Computed values

clean Ir(111) surface, surface Ir atom (bonded to 9 Ir, and to C of the adsorbate; 0.2 Å above the adsorbate-free surface's top heavy atom) beside the adsorbed product of the step W(CO)6 → W(CO)5* + CO*, surface concentration Γ = 0.98 nm⁻² / RPBE ΔSCF on r2SCAN+rVV10 geometries (remark: its lab check passed, but had no case like this; the product may have lower forms) / core-level Ir 4f7/2 binding energy (from the Fermi level, calibrated to one measured line) 61.01 eV / core-level Ir 4f7/2 binding-energy shift (relative to the substrate's own line) 0.20 eV